DFT results

* Si dangling bond (backed by three C) with added OH near the interface of SiO2 on the polar faces of 4H-SiC (model 2), 0.8 Å deep in 4H-SiC, interface 1, Si-face (0001) 4H-SiC/SiO₂: r2SCAN (remark: one site in one model; shallow levels aren't counted; a lower structure may be missing; its depth differs with its charge) equilibrium defect charge for any Fermi-level position in the band gap of 4H-SiC 0.00 e